DFT results

* ordered Sc0.5Al0.5N [C2/m]: WC formation energy -1.8 eV atom⁻¹
* YSc3InN5 [I4mm]: DFT (r2SCAN) formation energy -1.6 eV atom⁻¹
* ordered Sc0.5In0.5N [P2/m]: PET-MAD-S 1.6 (machine-learned potential) formation energy -1.1 eV atom⁻¹
* ordered YInSc2Al0.5Ga1.5N6 [C2]: DFT-PBEsol (remark: doubtful: it includes the strain energy of another functional's geometry) formation energy -1.0 eV atom⁻¹
* alpha-diniobium carbide [Pnma]: PET-OMAD-S (machine-learned potential) formation energy -0.6 eV atom⁻¹ [measured: Nb2C (β, hexagonal): formation enthalpy = -195.1 kJ/mol (298 K)]
* Ba3Al3Si2Ge [R32]: DFT (r2SCAN) formation energy -0.5 eV atom⁻¹
* Sn3S2Te3Se, sheet: PET-OMat-S (machine-learned potential) formation energy -0.2 eV atom⁻¹
* zinc selenide (ZnSe): rev-vdW-DF2 (remark: doubtful: it includes the strain energy of another functional's geometry) formation energy -0.7 eV atom⁻¹ [measured: formation enthalpy = -38 kcal/mol, or -0.824 eV/atom (298 K)]
* In2Ga4Al6As3P9 [P1]: PET-OMAD-S (machine-learned potential) formation energy -0.4 eV atom⁻¹
* Ge6SnC [Cm]: DFT-PBEsol formation energy 0.3 eV atom⁻¹
* InGaPSb [R3m]: DFT-PBEsol formation energy 0.0 eV atom⁻¹
* ScBN2 [Pmn2_1]: DFT-PBEsol formation energy -1.3 eV atom⁻¹
* K2NaAu3Sb2 [R-3m]: DFT-PBE formation energy -0.4 eV atom⁻¹
* ordered ZrSnS0.5Se3.5 [Cm]: PBE+D3(BJ) formation energy -0.8 eV atom⁻¹
* ordered ScGa0.5Al0.5O3 [R3]: SevenNet-0+D3(BJ) (machine-learned potential) formation energy -3.1 eV atom⁻¹
* GeBi2Se2Te2 [R3m], sheet, 1 layer: DFT (LDA) formation energy -0.2 eV atom⁻¹